Calculated properties

At the r²SCAN level, the F_O defect in amorphous InGaZnO4 with a low mass density of 5.24 g cm⁻³ (O site originally coordinated by two Ga at 1.80 and 1.87 Å and one Zn at 1.95 Å) (remark: a learned potential made the glass; not checked against measurements; one site in one model; the ion has left its site, so it's more like an interstitial near a neutral vacancy) shows a transition level below conduction band (+1/-1) of -0.62 eV.